Simulation summary

Calculations on the vapor-phase conversion of PtCl2(CO)2 into PtCl4(CO)2 via Cl2 oxidative addition with transition-state theory with Eckart tunneling on ωB97M-V//ωB97X-D3(BJ) (remark: this method missed its lab check on rates; spin-contaminated; may be far slower at low pressure) yield a base-10 logarithm of the high-pressure-limit probability of reaction per collision at 100 °C of -33.6, a base-10 logarithm of the high-pressure-limit probability of reaction per collision at 200 °C of -27.4, a base-10 logarithm of the high-pressure-limit probability of reaction per collision at 300 °C of -23.3 and a base-10 logarithm of the high-pressure-limit probability of reaction per collision at 400 °C of -20.4.

With r2SCAN+rVV10, we obtain for held-flat layered hexagonal AlN with 6.25% O substituting on the anion sublattice and 2.08% charge-compensating vacancies on the cation sublattice (clamped to the wurtzite phase's (0001) plane at -3% biaxial strain, Al47N45O3 cell) (remark: not checked against measurements) an a-axis lattice constant of 3.011 Å and a c-axis lattice parameter of 4.580 Å.

With r2SCAN+rVV10 with HSE06 band edges, we obtain for a substitutional vanadium impurity at the indium site in indium monoantimonide-I (in the growth that favours it most, with chemical potentials relative to the elements of -0.36 eV for V and -0.29 eV for In) (remark: an unsure finite-size correction; not checked against measurements) a formation energy E_f of the defect with charge 0 for a Fermi level at the top of the valence band of 1.19 eV, a formation energy E_f of the defect with charge -1 for a Fermi level at the top of the valence band of 1.94 eV and a defect formation energy at mid-gap of 1.19 eV.

Calculations on the gallium-gallium pair (GaIn–GaIn) in cubic diindium trioxide (charge +1, spin 1/2, on the In site with 6 O at a mean 2.18 Å and the In site with 6 O at a mean 2.19 Å, about C1 symmetry, nucleus: Ga with 6 O at 1.97 to 2.09 Å, part of the defect, 2.08 Å from the atom with the most spin) with DD-PBE0 on HSE06 geometries (remark: the isotropic part lacks core polarization) yield a ⁶⁹Ga isotropic hyperfine coupling of -53.1 MHz and an anisotropic part (A∥ − a_iso)/2 of the ⁶⁹Ga hyperfine interaction of 0.72 MHz.

With DD-PBE0 on HSE06 geometries, we obtain for the complex formed by a substitutional sulfur impurity at the carbon site and a substitutional vanadium impurity at the silicon site in 4H-carborundum (P6_3mc, hexagonal) (4H polytype, charge +2, spin 1/2, on the quasi-cubic site of C and the quasi-cubic site of Si, about Cs symmetry, nucleus: C with 4 Si at 1.86 to 1.89 Å, 4.01 Å from the atom with the most spin, mean of 2 alike) an A_iso(¹³C) of 7.53 MHz, a ¹³C anisotropic hyperfine parameter b (A∥ = a + 2b) of 1.08 MHz and a site spin magnetisation (Voronoi-cell integration) of 0.009 electrons.

With HSE06 on r2SCAN+rVV10 geometries, we obtain for Pca2₁ ZrO2 with 12.5% Y on cation sites, compensated by vacancies on 3.12% of O sites ((001) film at -2% biaxial strain, one quasi-random Zr28Y4O62 cell, uniform polarization reversal through the tetragonal structure) (remark: not checked against measurements; a more distorted form of the stress-free polar phase is lower; the reversed state isn't stable) an energy barrier to attain the tetragonal phase of 2.4 meV per formula unit.

Calculations on the recoil ejection of B from the surface of free monolayer of h-BN (kick 25° from the outward normal at a random open azimuth to the B atom, which has 3 B-N bonds to the surface and is outermost, 4.06 nm² cell at 0 K) with r2SCAN meta-GGA yield a pre-kick mean B-N bond length to the surface of 1.44 Å, a q_Bader of the kicked B (before the kick) of 2.22 e and a mean partial charge from Bader analysis on the nitrogen attached to it before momentum transfer of -2.22 e.

Calculations on EtCOOH adsorbed on Si(111), with one H on each top Si atom (coverage 0.87 per nm², intact) with r2SCAN+rVV10 (remark: not checked against measurements) yield an E_slab+ads − E_slab − E_ads,free of -0.27 eV.

With harmonic transition-state theory on r2SCAN+rVV10//rev-vdW-DF2, we obtain for CH3N(CH3)CH2C(CH3)O* → CH3CCH2N(CH3)CH3* + O* on the Al-terminated NiAl(100) surface (remark: the same calculation in rev-vdW-DF2 missed its lab check on barriers) a log10(k_f/s⁻¹) at 200 °C of 5.1, a log10(k_f/s⁻¹) at 300 °C of 6.5, a log10(k_f/s⁻¹) at 400 °C of 7.6, a log10 of the reverse rate coefficient in s⁻¹ per surface site at 300 °C, for unit coverages of the reacting species of -3.2 and a common logarithm of the reaction probability per molecule striking the surface from the gas at 300 °C of 0.0.

Calculations on the nitrogen-hydrogen pair (N_O–H_i) in B1 magnesium monoxide (charge -1, spin 1/2, about Cs symmetry, nucleus: O with 1 H at 1.92 Å and 6 Mg at 2.04 to 2.25 Å, 1.92 Å from the atom with the most spin) with HSE06 hybrid DFT (remark: this charge is never the stable one) yield an isotropic ¹⁷O HFCC of -88.8 MHz, a ¹⁷O anisotropic HFCC A_aniso (A∥ = A_iso + 2A_aniso) of -19.1 MHz, a nuclear quadrupole coupling constant of ¹⁷O of -0.38 MHz, an asymmetry parameter η of 0.04, a site spin magnetisation (Voronoi-cell integration) of 0.113 electrons and an integrated s spin density inside the atomic PAW sphere of 0.011 electrons.

Calculations on an As atom (bonded to 3 H, and to Al of the surface) of intact adsorbed AsH3 on amorphous Al2O3 with 7.2 F per nm² (coverage 0.90 per nm²) with HSE06 ΔSCF on r2SCAN+rVV10 geometries (remark: not checked against measurements; one small patch, and a learned potential made the glass; the surface is metastable, as it has a lower form) yield an As 3d5/2 XPS peak shift in binding energy, referenced to As with 3 bonded H neighbours in AsH3 vapour of 1.19 eV.

With r2SCAN meta-GGA, we obtain for an In atom (bonded to 6 O; 3.03 Å from the defect) at an O vacancy holding two H (charge +2; as one H on metal and a hydroxyl; the missing O was bonded to 2 In and 1 Ga; nearest metals Ga at 1.8 Å, In at 2.3 Å, In at 2.9 Å, In at 3.7 Å and Ga at 3.7 Å) in a-In-Ga-O (cation ratio In:Ga = 1:1) (remark: such values missed their lab check, which had only other elements; a learned potential made the glass) a QCC C_Q for In-115 of 166 MHz and an electric field gradient asymmetry parameter of 0.44.

With DD-r2SCAN, we obtain for a vacancy of Ga next to interstitial H in beta-Ga2O3 (C2/m) (on the Ga site with 4 O neighbours at a mean 1.84 Å, net spin 2 μB at charge 0 and 1 μB at charge -1, in a metastable form at charge 0) (remark: one charge is never the lowest (negative U); the spin is unsure; the carrier changes its orbital on the way; the host also self-traps holes; from an extrapolated curve; such barriers missed their lab check, and real ones can be far lower) a classical h⁺ capture barrier (CCD curve crossing, q_initial = -1) of 0.05 eV.

Calculations on gaseous SiCl2(AsH3) (name: (arsine)dichlorosilicon) with binary-encounter-Bethe (BEB) theory on G0W0 levels//ωB97X-D3(BJ) (remark: not checked against measurements) yield a k_ion (Maxwellian electrons, k_BT = 2 eV) of 6.5e-16 m³/s, a k_ion (Maxwellian electrons, k_BT = 3 eV) of 4.7e-15 m³/s, a k_ion (Maxwellian electrons, k_BT = 5 eV) of 2.8e-14 m³/s and a k_ion (Maxwellian electrons, k_BT = 10 eV) of 1.3e-13 m³/s.

With rev-vdW-DF2, we obtain for solid C6H20N4Si (SMILES CN(C)N[Si](C)(C)NN(C)C) (molecular crystal, space group P-1, 2 formula units per primitive cell) (remark: this method missed its lab check on differences between like compounds; melting and decomposition are ignored; this functional's sublimation energies depend on the pseudopotentials) a log10 of the -25 °C saturation vapor pressure in Pa of -0.7.

With r2SCAN+rVV10, we obtain for the band of the antisymmetric Ru-C stretch of CH bonded to two C and Ru (mixed with the skeletal bend at CH bonded to two C and Ru; one mode per cell) at the reacting site after the step Ru(chd)(CO)3 → Ru(chd)(CO)2* + CO (chd = 1,3-cyclohexadiene) on β-Si3N4(0001) with 6.0 NH2/nm² and 6.0 NH/nm² (1.5 nm² cell) (remark: such values missed their lab check in r2SCAN+rVV10; the product may have lower forms) a ν̃_harm of 328 cm⁻¹ and a harmonic frequency of the deuterated isotopologue (D replacing H) of 313 cm⁻¹.